Within HISS, PtRh3 (space group P4/mmm, No. 123) is found to have a N(E) within ~0.2 eV of EF of 0.793 states/eV per atom and a Fermi-surface average of vF of 6.148 10⁵ m/s.
YRh (space group Pm-3m, No. 221) (same cell size and shape as ScRh) was studied in DFT (LDA), where its N(E) within ~0.2 eV of EF equals 0.520 states/eV per atom and its Fermi-surface average of vF equals 5.120 10⁵ m/s.